DFT results

Task: estimate the a dielectric-dependent hybrid with spin–orbit coupling result for BiAl0.75Sc0.25O3/AgSbO3 on AgSbO3(001) (remark: this method failed a lab check: barrier for electrons).
Answer: barrier height for electrons going from BiAl0.75Sc0.25O3 to AgSbO3 -2.059 eV

Q: What does r2SCAN+rVV10 with HSE06 band edges give for P41212 Ti5Si4(001) on I4/mmm Rb2HgO2(001) (remark: this method failed a lab check: a barrier's change between two metals on one substrate)?
A: The Schottky barrier Φn is 0.52 eV and the Schottky barrier Φp is 2.87 eV.

Q: What does r2SCAN+rVV10 give for cubic BeSe(110) deposited on InSe(0001) [P63/mmc]?
A: The work of separation is 0.22 J/m^2, the minimum atom–atom distance between film and substrate is 3.66 Å and the interface dipole is -0.03 eV.

Q: What does r2SCAN+rVV10 with HSE06 band edges give for the monoclinic AlGa3N4(010) [wurtzite (11-20)]/rhombohedral YOF(0001) interface?
A: The barrier height for holes going from AlGa3N4 to YOF is 2.01 eV and the barrier height for electrons going from YOF to AlGa3N4 is -0.91 eV.

Task: estimate the r²SCAN result for a crystalline Mo3AlN4 gate electrode on amorphous ZrO2, with 2 O/nm² at the interface (remark: a learned potential made the glass; this method failed its lab check).
Answer: WF_eff 4.057 eV

Task: estimate the r2SCAN with HSE06 band edges result for MoP on Ge(001) (remark: this method failed its lab check).
Answer: Schottky barrier Φn 0.47 eV and Schottky barrier Φp 0.18 eV

Task: estimate the r2SCAN+rVV10 result for Ni(111) on PtSi(011) (MnP structure) (remark: this method failed its lab check).
Answer: work of separation 3.50 J/m^2, work of adhesion Wad (at most 2γ_metal) 3.50 J/m^2 and Young–Dupré contact angle 65 degrees

Task: estimate the r2SCAN+rVV10 with HSE06 band edges result for the tetragonal Ga2AsP(112) [zincblende (110)]/hexagonal WS2(0001) interface.
Answer: barrier height for holes going from Ga2AsP to WS2 0.04 eV and barrier height for electrons going from WS2 to Ga2AsP 0.30 eV

Task: estimate the r²SCAN result for a RuO2/ZnTe(110) Schottky contact.
Answer: interface energy -0.04 J/m^2

Task: estimate the a dielectric-dependent hybrid with spin–orbit coupling result for KNbxSb1−xO3 (x = 0.75)/LaScO3, (001) orientation, at the in-plane lattice constant of GdScO3.
Answer: barrier height for holes going from KNb0.75Sb0.25O3 to LaScO3 -0.398 eV, computed Eg(KNb0.75Sb0.25O3) 3.253 eV and computed Eg(LaScO3) 6.209 eV

Q: What does r2SCAN+rVV10 with HSE06 band edges give for the cubic MgS(100)/tetragonal PbTiO3(100) interface?
A: The barrier height for holes going from MgS to PbTiO3 is 0.67 eV and the barrier height for electrons going from PbTiO3 to MgS is 1.65 eV.

Task: estimate the r2SCAN+rVV10 result for β-Mo2N(001) deposited on SnSe(010) [Cmcm] (remark: this method failed a lab check: work of separation).
Answer: work of separation 1.54 J/m^2